Task: estimate the MACE-MPA-0 (machine-learned potential) result for zinc on the cobalt site in CoFeMn₆ (space group No. 123) (1 in every 4 substituted).
Answer: ΔE_sub 1.12 eV